DFT results

With ωB97M-V/C-PCM//B3LYP-D4, we obtain for the aqueous cleavage of the Si-N bond of Si(NH2)2(OH)-NHSiH3 (a cluster model of silicon nitride) by acid hydrolysis with H3O⁺ (4 further explicit waters, etchant at 1 mol/L, associative path) (remark: this method missed its lab check) a G(reactant complex) − G(separated reactants) at 25 °C of -26.8 kJ/mol, a ΔG_TS1 relative to the sum of the isolated reactants (Si–O bond making, T = 25 °C) of -4.5 kJ/mol, a ΔG(INT1, adduct) at 25 °C relative to separated reactants of -24.1 kJ/mol, a ΔG(separated reactants → adduct Int2) at 25 °C of -5.7 kJ/mol, a relative free energy ΔG of the adduct INT3 at 25 °C with the separated reactants as reference of -66.8 kJ/mol and a relative Gibbs energy of TS4 (Si-O bond forming, 25 °C, separated reactants = 0) of -18.2 kJ/mol.